Calculated properties

We ran HSE06-D3(BJ)//r²SCAN+rVV10 on the reaction O-WF5* + AcOH → O-WF4(OAc)* + HF (co-reactant's ligand exchange; following O-H* + WF6 → O-WF5* + HF; the grafted W is bonded to one O of the surface) on α-cristobalite SiO2(101) with 4.9 single silanols per nm² (1.63 nm² cell) and found that its position of the reacted slab's lowest empty electronic state relative to E_vac after release of any product gas is -4.58 eV.
We ran HSE06-D3(BJ)//r²SCAN+rVV10 on the reaction Al-N-H* + Ti(NMe2)4 → Al-N-Ti(NMe2)3* + HNMe2 (next cycle's ligand exchange; following N-H* + AlMe3 → N-AlMe2* + CH4 and then N-AlMe2* + NH3 → N-AlMe(NH2)* + CH4 and then N-AlMe(NH2)* + NH3 → N-Al(NH2)2* + CH4; the grafted Al is bonded to one N and two NH2 of the surface) on β-Si3N4(0001) functionalized with 6.0 NH2 and 6.0 NH per square nanometer (1.50 nm² surface cell) and found that its position of the reacted slab's lowest empty electronic state relative to E_vac after release of any product gas is -1.13 eV.
We ran HSE06-D3(BJ)//r²SCAN+rVV10 on the reaction CH3* + H* → CH4(g) (recombinative desorption) at facing atoms of two dimer rows (Si-CH3 and Ge-H) on otherwise clean Si(001)-2×1 (2.36 nm² surface cell) (remark: a bare dimer is flat rather than buckled in some state; its k-points omit Γ, so the gap may be too wide) and found that its position of the reacted slab's lowest empty electronic state relative to E_vac after release of any product gas is -4.53 eV.
When the reaction O-H* + Sn(OMe)4 → O-Sn(OMe)3* + MeOH (first ligand exchange) on amorphous InGaZnO4 surface with 6.9 OH groups per square nanometer (1.16 nm² surface cell) is calculated with HSE06-D3(BJ)//r²SCAN+rVV10 (remark: one patch of a glass that a learned potential made), the position of the reacted slab's lowest empty electronic state relative to E_vac after release of any product gas is -3.50 eV.
We ran HSE06-D3(BJ)//r²SCAN+rVV10 on the reaction CH3(g) + H* → CH4(g) (abstraction by a radical) at a surface N atom on AlN(000-1) covered with H (H on 75% of the outermost-layer atoms, 1.00 nm² cell) (remark: its k-points omit Γ, so the gap may be too wide) and found that its position of the reacted slab's lowest empty electronic state relative to E_vac after release of any product gas is -3.44 eV.
When the etch step (*Ge)2(*GeH)Ge• + COF2(g) → (*Ge)2(*GeH)GeF + COF(g) (the dangling bond taking F from COF2) on germanium (100) surface in the 2×1 reconstruction with one hydrogen atom at each end of every dimer (1.28 nm² supercell) is calculated with HSE06-D3(BJ)//r²SCAN+rVV10 (remark: its k-points omit Γ, so the gap may be too wide), the bottom of the slab's unoccupied states relative to vacuum at the end of the step, with any evolved gas removed is -3.66 eV.
We ran r²SCAN+rVV10 on the reaction Si-H* + SiH3(NMe2) → Si-SiH3* + HNMe2 (ligand exchange on a hydrogen-ended surface) on Si(100)-(2×1), with one H on each dimer atom (1.18 nm² cell) (remark: its k-points omit Γ, so the gap may be too wide) and found that its position of the reacted slab's lowest empty electronic state relative to E_vac after release of any product gas is -3.56 eV.
When the reaction O-H* + AlEt3 → O-AlEt2* + C2H6 (first ligand exchange) on hydroxylated monoclinic ZrO2(-111), with 4.5 bridging OH per nm² (1.33 nm² cell) is calculated with HSE06-D3(BJ)//r²SCAN+rVV10, the position of the reacted slab's lowest empty electronic state relative to E_vac after release of any product gas is -1.98 eV.
When the reaction O-GaEt2* + H2O → O-GaEt(OH)* + C2H6 (co-reactant's ligand exchange; following O-H* + GaEt3 → O-GaEt2* + C2H6; the grafted Ga is bonded to one O and one OH of the surface) on (0001) surface of α-Al2O3, hydroxylated with 15.3 bridging OH per nm² (1.37 nm² surface cell) is calculated with HSE06-D3(BJ)//r²SCAN+rVV10, the position of the reacted slab's lowest empty electronic state relative to E_vac after release of any product gas is -0.89 eV.